Computed values

transition-state theory on optB88-vdW//r²SCAN+rVV10 gives the reaction Hf(NMe2)4 → C8H23HfN4* + H* (by C-H scission; Hf(NMe2)4 = tetrakis(dimethylamido)hafnium) at a full inhibitor layer of 1,3-dimethylimidazol-2-ylidene (bound by IMe → C5H7N2* + ½ H2; 3.8 per nm²), less one molecule per cell, on clean (0001) facet of Ru (1.57 nm² cell, gas at 10 Pa) (remark: not checked against measurements; assumes that the H is carried off; with estimated vibrations) a log10 of the net turnover frequency in s⁻¹ at 150 °C, neglecting competing reactions of -8.3, a log10 of the net turnover frequency in s⁻¹ at 250 °C, neglecting competing reactions of -8.0 and a log10 of the net turnover frequency in s⁻¹ at 350 °C, neglecting competing reactions of -7.8.
r²SCAN predicts that Al-terminated CsCl-type RuAl(100) under a thin melt-quenched TiN layer (layer of 44 atoms per nm², mean of 2 samples, 142 Å² surface cell) (remark: a learned potential made the layer) has a d_Al-N (mean, added atom–substrate bonds) of 1.98 angstrom, a d_Al-Ti (mean, added atom–substrate bonds) of 2.94 angstrom, a d_Ru-N (mean, added atom–substrate bonds) of 2.09 angstrom and a d_Ru-Ti (mean, added atom–substrate bonds) of 3.33 angstrom.
transition-state theory on rev-vdW-DF2//r²SCAN+rVV10 gives the reaction [C6H13S]* + HfCp(NMe2)3 → NMe2* + [C6H13S]Hf(C5H5)(NMe2)2 (HfCp(NMe2)3 = (cyclopentadienyl)tris(dimethylamido)hafnium) at a full inhibitor layer of hexanethiol (bound by HexSH → C6H13S* + ½ H2; 6.1 per nm²) on bare W(110) (1.48 nm² cell, gas at 10 Pa) (remark: not checked against measurements; from a constrained structure, not a true saddle; the final products' energy is unknown; with estimated vibrations) a log10 of the net turnover frequency in s⁻¹ at 150 °C, neglecting competing reactions of -176.6, a log10 of the net turnover frequency in s⁻¹ at 250 °C, neglecting competing reactions of -144.2 and a log10 of the net turnover frequency in s⁻¹ at 350 °C, neglecting competing reactions of -122.2.
PBEsol + Boltzmann transport with a constant mean free path predicts that B11 ZrAg in P4/nmm (r2SCAN structure) (remark: not checked against measurements) has a Δρ⊥/ρ0 (orbital, averaged over three axes, Bλ = 100 T·nm) of 0.39 %, a Δρ⊥/ρ0 (orbital, averaged over three axes, Bλ = 1000 T·nm) of 20 %, an ordinary (orbital) longitudinal magnetoresistance averaged over three axes at a field–mean-free-path product of 100 T nm of 0.27 % and an ordinary (orbital) longitudinal magnetoresistance averaged over three axes at a field–mean-free-path product of 1000 T nm of 11 %.
r²SCAN+rVV10 predicts that one CH4 molecule in organosilicate glass (SiCOH) with 25% of its bridges as Si-CH2-Si (Si32C16O48H32 model) (at one cell's lowest site, centred 2.69 Å from the nearest atom of the undisturbed glass, closest contact H to H 2.36 Å) (remark: not checked against measurements; the glass is a bond-switching model) has an energy of solution from the gas phase (negative if energetically favourable) of -0.35 eV and a ZPE correction to the solution energy of 0.04 eV.
transition-state theory on optB88-vdW//r²SCAN+rVV10 predicts that the reaction O-H* + WCl5 → O-WCl4* + HCl at a full inhibitor layer of aniline (bound by aniline + OH* → C6H6N* + H2O; 4.5 per nm²) on amorphous Al2O3 with 7.2 OH per nm² (1.11 nm² cell, gas at 10 Pa) (remark: not checked against measurements; from a constrained structure, not a true saddle; one patch of a glass that a learned potential made; the final products' energy is unknown; the slab has a lower form; with estimated vibrations) has a log10 of the net turnover frequency in s⁻¹ at 250 °C, neglecting competing reactions of -25.1, a log10 of the net turnover frequency in s⁻¹ at 400 °C, neglecting competing reactions of -19.6 and a log10 of the net turnover frequency in s⁻¹ at 550 °C, neglecting competing reactions of -16.1.
RPBE//rev-vdW-DF2 gives CH3C(CH)CH(ads) → CH3CCH(ads) + CH(ads) on Mo(110) a forward activation barrier from the adsorbed reactant of 0.32 eV.
r²SCAN+rVV10 predicts that Hf(MeCp)2Me(OMe) adsorbed on TiN(111), with a full layer of NH in the places of the next N (coverage 0.68 per nm², intact) (remark: not checked against measurements; an idealized termination) has a ΔE_ads (negative means binding) of -0.87 eV.
r²SCAN gives a complex of In-site W and a Zn antisite on the Ga site (WIn–ZnGa) in IGZO in P2/m (Ga and Zn ordered in rows, charge +2, on the In site with 6 O at 2.15 to 2.21 Å) (remark: such values missed their lab check, which had only other elements) a defect-induced change in the 2p binding energy of one zinc atom 1.8 Å from the center of the defect (initial-state model, relative to the perfect crystal) of 0.41 eV, a defect-induced change in the 2p binding energy of one zinc atom 2.9 Å from the center of the defect (initial-state model, relative to the perfect crystal) of 0.50 eV, a defect-induced change in the 3d binding energy of one indium atom 3.4 Å from the center of the defect (initial-state model, relative to the perfect crystal) of 0.98 eV, a defect-induced change in the 3d binding energy of one indium atom 3.8 Å from the center of the defect (initial-state model, relative to the perfect crystal) of 1.03 eV, a defect-induced change in the 2p binding energy of one zinc atom 4.1 Å from the center of the defect (initial-state model, relative to the perfect crystal) of 0.30 eV and a defect-induced change in the 2p binding energy of one gallium atom 4.6 Å from the center of the defect (initial-state model, relative to the perfect crystal) of 0.14 eV.
r²SCAN predicts that Si-site Mo (MoSi) in disilicon dinitride oxide in Cmc21 (remark: this charge state isn't settled) has a QTAIM charge of the Mo atom with the defect in the -1 charge state of 1.71 e.
ωB97M-V//ωB97X-D3(BJ) gives the product complex of the gas-phase ligand exchange MoO2F2 + AlCl3 → MoO2ClF + AlCl2F (singlet) (remark: not checked against measurements) a relative enthalpy ΔH at 298 K (isolated reactants taken as zero) of -128.3 kJ/mol.
r²SCAN+rVV10 gives scandium-doped wurtzite GaN (25% of cation sites) ((0001) film at +1% biaxial strain, one quasi-random Ga36Sc12N48 cell) a volume per cation site of 24.25 Å³, a c/a axial ratio of 1.559, a mean dimensionless internal parameter, u of 0.3876 and an average in-plane stress (positive = tensile, negative = compressive) of 3.2 GPa.